Simulation summary

r²SCAN gives TlAg2CaF8 (P2/m) a magnetization of 0.071 T and a spin polarization P at the Fermi energy of -100 %.

r²SCAN predicts that La3YMg (C2/m) has a magnetization of 0.024 T and a spin polarization P at the Fermi energy of -1 %.